Q: What does PBE+D3(BJ) give for a nanosheet of HfTiAs₂Br₂ in Pm, No. 6 (2 monolayers) (remark: doubtful)?
A: The valence band maximum below the vacuum level is 4.38 eV.

Task: estimate the PBE result for HfNbO₄(001) surface in P2₁/c, No. 14 (10.6 Å thick).
Answer: valence band maximum below the vacuum level 3.62 eV